We ran r²SCAN on Ba2CdS2F2 (P4_2/nmc) and found that its rigidity modulus is 27 GPa and its Young's modulus E is 69 GPa.
When TaCr2 (Fd-3m) is calculated with r²SCAN, the rigidity modulus is 84 GPa and the Young's modulus E is 228 GPa.
We ran r²SCAN+rVV10 on In19P14Te7 (P31m) and found that its rigidity modulus is 19 GPa and its Young's modulus E is 50 GPa.
We ran r²SCAN+rVV10 on titanium monosulfide (R3m) and found that its rigidity modulus is 48 GPa and its Young's modulus E is 120 GPa.
We ran r²SCAN+U on Ba4Co3IO12 (Im-3) and found that its rigidity modulus is 69 GPa and its Young's modulus E is 168 GPa.
We ran r²SCAN on Ba4Cu5Ag (C2/m) and found that its rigidity modulus is 9 GPa and its Young's modulus E is 24 GPa.
We ran r²SCAN on Pt4CuAl (Cmmm) and found that its rigidity modulus is 79 GPa and its Young's modulus E is 212 GPa.
We ran r²SCAN on Ti2Ir (I4/mmm) and found that its rigidity modulus is 107 GPa and its Young's modulus E is 271 GPa.